{"compound": "bare Ru(0001)", "system": "F atom (bonded to C; F-C 1.35 Å; one of 2 alike) of intact adsorbed hexafluorobutadiene, coverage 0.99 per nm²", "method": "r2SCAN ΔSCF on r2SCAN+rVV10 geometries", "remark": "its lab check passed, but had no case like this", "binding energy E_b of the fluorine 1s level with respect to the Fermi energy after calibration to one experimental line [eV]": 686.00}